DFT results

When NaYCdO3 [C2/m] is calculated with r2SCAN+rVV10, the magnetic moment is 0.00 μB per atom.
When γ-Pb$_{3}$V$_{2}$O$_{8}$ is calculated with DFT-r2SCAN, the density is 7.49 g/cm³, the energy above competing phases is 22 meV/atom and the cohesive energy is 5.17 eV/atom.